According to r²SCAN, BaGa2SiS6 [P1] has a first-neighbor distance r(Si–S) of 2.12 Å, a first-neighbor distance r(Ga–S) of 2.24 Å and a first-neighbor distance r(Ba–S) of 3.42 Å.
According to r2SCAN+rVV10, Na(H3PO4)(HSO4) [P21] has a first-neighbor distance r(H–O) of 1.00 Å, a first-neighbor distance r(S–O) of 1.45 Å, a first-neighbor distance r(P–O) of 1.51 Å and a first-neighbor distance r(Na–O) of 2.32 Å.
According to r²SCAN, rhombohedral Tl<sub>2</sub>Sr(SeO<sub>4</sub>)<sub>2</sub> [R-3m, rhombohedral] has a first-neighbor distance r(Se–O) of 1.64 Å, a first-neighbor distance r(Sr–O) of 2.61 Å and a first-neighbor distance r(Tl–O) of 2.67 Å.
At the r2SCAN+U level, orthorhombic Ca<sub>3</sub>Ni<sub>2</sub>O<sub>7</sub> [Cmc2<sub>1</sub>, orthorhombic] shows a first-neighbor distance r(Ni–O) of 1.88 Å and a first-neighbor distance r(Ca–O) of 2.25 Å.